First-principles data

Compound  Space group  System  Functional  Remark  Result
Cd4PbS4Se  R3m  -  HSE06 hybrid DFT  without LO-TO splitting  highest-frequency Γ mode without LO–TO splitting 298 cm-1
monoclinic HfTaSe2Te2  P2/m, monoclinic  -  rVV10  -  minimum optical phonon frequency ω_min at the Γ point (imaginary modes negative) 67.00 cm-1
tetragonal Na2RbPS4  I-42m, tetragonal  -  DFT (PBEsol)  -  E_f -0.95 eV per atom
hexagonal IrCuAl2 intermetallic  P6_3mc, hexagonal  -  HSE06 hybrid DFT  -  volume per atom 14.6 Å³/atom
tetragonal sodium strontium tin sulfide Na2SrSnS4  I-42m, tetragonal  -  LDA+SOC  -  reciprocal of the direction-averaged inverse hole effective mass 0.926 m_e
tetragonal TaNiGa intermetallic  I4mm, tetragonal  -  MACE-MPA-0 (machine-learned potential)  without LO-TO splitting  highest-frequency Γ mode without LO–TO splitting 209 cm-1
hexagonal BaInBO3F2  P6_3/m, hexagonal  -  DFT (PBEsol)  -  calculated minimum direct band gap 4.189 eV
trigonal cesium sodium iodide CsNa2I3  P-3m1, trigonal  -  DFT-LDA  -  volume per atom 36.2 Å³/atom
SrO2  Cmcm  -3% uniaxial strain along [100]  r2SCAN meta-GGA  -  static relative permittivity 6.5
hexagonal SrPdAu4 intermetallic  P-6m2, hexagonal  -  DFT (PBEsol)  -  intrinsic resistivity at 300 K 11.3 μΩ-cm
Zn2HgSe2Te  Cm  +0.75% shear strain between [100] and [010]  r2SCAN meta-GGA  -  calculated band gap 0.00 eV
trigonal titanium tantalum gallium carbide TiTaGaC  P-3m1, trigonal  biaxially strained by -3% in the (0001) plane  HSE06 hybrid DFT  -  volume per atom 13.2 Å³/atom
monoclinic lanthanum scandium indium nitride LaScIn2N4  C2/m, monoclinic  -  SOGGA  -  effective mass of electrons 0.20 m_e
Sn2SiGe5  Cm  -  HSE06 hybrid DFT  -  volume per atom 25.2 Å³/atom
InAlP2  P-4m2  +3% biaxial strain in the (001) plane, other dimensions held  AM05  -  strain energy per atom 19.81 meV/atom; avg. in-plane stress (+ = tension) 4.431 GPa
monoclinic NbOClBr2  C2, monoclinic  -  r²SCAN+D3(BJ)  -  effective mass of electrons 3.81 m_e